Calculated properties

We ran r2SCAN+rVV10 on the reaction F* + SiMe3* → SiMe3F (ligand's removal by a reducing agent's fragment; following SiMe3F → SiMe3* + F*; the grafted Si is bonded to one Pt of the surface) on Pt(111) surface, no adsorbates or surface termination groups (1.07 nm² cell) (remark: not checked against measurements; its electronic state is in doubt) and found that its ΔE‡ is 0.49 eV, its activation energy of the reverse reaction starting from the adsorbed products is 1.33 eV and its effective energy barrier including the desorption step (largest climb from any state to any later state) is 0.60 eV. We ran DFT-r2SCAN on Mn incorporated on the Ti sublattice in rutile titanium(IV) oxide (net spin 4 μB at charge -1 and 5 μB at charge -2) (remark: depends on the cell's size; this method missed its lab check) and found that its (-1/-2) charge transition level above the VBM is 1.91 eV and its (-1/-2) charge transition level below the CBM is 0.31 eV.